Computed values

pristine (111) facet of Pt, ordered monolayer of the thiol C6H5F9S (R-SH → RS* + ½ H2, R = 1H,1H,2H,2H-perfluorohexyl)
functional: BEEF-vdW on rev-vdW-DF2 geometries
remark: not checked against measurements; a small difference, which magnifies errors
incremental reaction energy per added molecule (2.50 → 3.00 nm⁻², negative if exothermic): -1.1 eV
incremental reaction energy per added molecule (3.00 → 3.75 nm⁻², negative if exothermic): -1.5 eV

the reaction AlH3(N(CH3)3)* → AlH3* + N(CH3)3* on Al-terminated RuAl(100) precovered with 2.5 acac per nm², 1.61 nm² cell, acac: acetylacetonate
functional: optB88-vdW//rev-vdW-DF2
remark: the same calculation in rev-vdW-DF2 missed its lab check on clean surfaces' barriers; the barrier may be too high, as the path starts above the reactants' lowest state; the clean surface's cell may differ in width
change in apparent activation energy relative to the clean surface, both measured from the gas phase: 0.44 eV

formation of [NbO(HSO4)(SO4)(H2O)3] from [Nb(SO4)(OH)3(H2O)2], HSO4⁻ and H⁺ in aqueous solution with release of H2O, ligand, in any protonation state: sulfate
functional: r2SCAN-D4/SMD//B3LYP-D4 with 12 explicit outer waters
remark: not checked against measurements, and ωB97M-V/SMD's mean absolute error on binding constants is 2.5 log units
log10 equilibrium constant (25 °C): -8.0

(101) face of alpha-cristobalite SiO2 carrying 4.9 hydroxyls per square nanometre as single silanols, C atom (in C6H16O4V; bonded to 3 H and C; one of 4 alike) of the adsorbed product of the step O-VO(OiPr)2* + H2O → O-V(OH)2(OiPr)2* (earlier: VO(OiPr)3 binds at O-H and loses OiPr as iPrOH), adsorbed at a surface density of 0.61 × 10¹⁴ per cm²
functional: HSE06 ΔSCF on r2SCAN+rVV10 geometries
remark: its lab check passed, but had no case like this; the product may have lower forms
C 1s core ionization energy (relative to the vacuum level of the surface with no adsorbate, calibrated using one experimental peak): 290.16 eV

sphalerite-type cadmium telluride, interstitial Na atom (Na_{i})
functional: HSE06 + a hydrogenic model with r2SCAN's band mass
remark: a lower state may be missing; spin-orbit coupling matters here, and is left out; this method missed its lab check
charge-state transition level (+1/0) referenced to the VBM: 1.56 eV
charge-state transition level (+1/0) under the CBM: 0.01 eV

amorphous In-Ga-Zn-O (In:Ga:Zn = 2:1:1), O atom (bonded to 4 In; 3.13 Å from the defect) at an O vacancy (charge +2; the missing O was bonded to 1 In and 2 Ga; nearest metals Ga at 1.7 Å, Ga at 2.2 Å, In at 2.3 Å, Zn at 3.1 Å and In at 3.3 Å)
functional: r²SCAN
remark: such values missed their lab check; a learned potential made the glass; includes a lasting rearrangement of the glass
¹⁷O C_Q: -2.49 MHz
asymmetry parameter of the nuclear quadrupole interaction: 0.40

HfO2(-111) (monoclinic, hydroxylated, 2.3 terminal OH nm⁻² + 2.3 bridging OH nm⁻²), Cl atom (bonded to Hf of the surface) of reacted PCl3 (split into Cl2P (on Hf and O) and Cl (on Hf)), adsorbed at a surface density of 0.76 × 10¹⁴ per cm²
functional: r2SCAN ΔSCF on r2SCAN+rVV10 geometries
remark: its lab check passed, but had no case like this; other products may be lower
Cl 2p3/2 core ionization energy (relative to the vacuum level of the surface with no adsorbate, calibrated using one experimental peak): 202.78 eV

H_i near the interfaces of Hf0.5Zr0.5O2 with a SiO2 interlayer on Si(001), 0.7 Å into the amorphous SiO2 from interface 2, the first interface of SiO2 with Hf0.5Zr0.5O2, bonded to 1 O at charge +1, bonded to 1 Hf + 1 Zr at charge -1
functional: HISS
remark: one site in one model; shallow levels aren't counted; its depth differs with its charge
equilibrium charge state at EF = E_VBM of Si: 1 e
equilibrium charge state at EF = EC in Si: -1 e

zinc-blende ZnS, Sr incorporated on the Zn sublattice (Sr_{Zn}), chemical potentials referenced to the elemental phases
functional: rev-vdW-DF2 with HSE06 band edges
remark: not converged with the cell's size; not checked against measurements
formation energy (EF = Eg/2): -0.72 eV
stable charge state q at midgap EF: 0.00 e

Ir diffusing along the (11-21)[1-100] STGB of hcp Ru
functional: GGA-PBEsol
remark: the same calculation in r2SCAN missed its lab check
relative stability of substitutional Ir (energy above the lowest-energy Ir state there): 0.00 eV
excess energy of the Ir_Ru–V_Ru defect complex over the most favorable Ir state there: 2.06 eV

Ti(N(CH3)2)4 adsorbed on Si-terminated C54-TiSi2(111) precovered with 5.5 I per nm², slab cell with a surface area of 1.82 nm²
functional: rev-vdW-DF2
max. Ti-N bond length (adsorbate): 1.96 Å
max. C-N bond length (adsorbate): 1.45 Å

(111) surface of iridium with 25% of its fcc hollows occupied by oxygen in a 2×2 superstructure, O atom (in C10H10Co2O4; bonded to C; O-C 1.15 Å; one of 2 alike) of reacted dicobalt hexacarbonyl tert-butylacetylene (split into C10H10Co2O4 (on Ir), CO (on Ir and O) and CO2 (with O from the slab, with no bond to the surface)), adsorbed at a surface density of 0.98 × 10¹⁴ per cm²
functional: r2SCAN ΔSCF on r2SCAN+rVV10 geometries
remark: not checked against measurements; other products may be lower
initial-state part of the O 1s shift (relative to O bonded to C in gaseous CCTBA, after adding the adsorbate-free surface's work function): 0.41 eV

amorphous indium gallium oxide with an atomic In:Ga ratio of 2:1, O atom (bonded to 2 In and 1 Ga; 3.26 Å from the defect) at an O vacancy holding one H (charge -1; as H on metal; the missing O was bonded to 1 In and 2 Ga; nearest metals In at 1.5 Å, Ga at 2.1 Å, Ga at 2.1 Å, In at 3.2 Å and Ga at 3.4 Å)
functional: r²SCAN
remark: not checked against measurements; a learned potential made the glass; the structure isn't a minimum in HSE06; it may ionize in a larger cell; metals trap two of the electrons, and in HSE06 such forms are almost never as stable as charge +1; without the cell's charged background, about 0.2 eV higher per unit of positive charge; with the core hole its sign may differ
O 1s binding energy shift in the initial-state approximation, relative to the O mean in the pristine film: -0.07 eV
initial-state O 1s core-level binding energy shift relative to the same atom in the defect-free structure: -0.24 eV

otherwise H-saturated Si(111) surface, band of the antisymmetric Ge-H stretch of GeH3 bonded to Si (4 modes per cell) at the reacting site after the step Ge2H6(g) → GeH3* + GeH3* (at two neighbouring top atoms (bare Si and bare Si)), 1.2 nm² per periodic cell
functional: GGA-PBEsol
remark: not checked against measurements; the product may have lower forms; rough, from few k-points
in-plane IR intensity per cell (x + y): 660 km/mol

pristine tungsten (110) substrate, N atom (in H3N2; bonded to H and N, and to 2 W of the surface) of the adsorbed product of the step N2H4 → NHNH2* + H* (N2H4 dissociates at a bond to H), adsorbed at a surface density of 0.88 × 10¹⁴ per cm²
functional: RPBE ΔSCF on r2SCAN+rVV10 geometries
remark: not checked against measurements; the product may have lower forms
N 1s CLS (reference: N bonded to 2 H and N in N2H4 gas, adsorbate-free surface WF added): -1.70 eV

amorphous indium magnesium zinc oxide (In:Mg:Zn = 3:1:2 in atomic ratio) with interstitial hydrogen, Zn–H–In bridge in charge state -1, Zn–H 1.66 Å, H–In 1.88 Å, min. H···O separation 2.52 Å
functional: r²SCAN
remark: a learned potential made the glass; this method's wavenumbers just missed their lab check
highest harmonic vibrational frequency of H: 1535 1/cm
QTAIM charge of H: -0.43 e